Simulation summary

Crystal  Symmetry  Functional  N(E) within ~0.2 eV of EF [states/eV per atom]
ScTaC2  R-3m  DFT (LDA)  0.149
SrPb2Bi  P4/mmm  LAK  0.600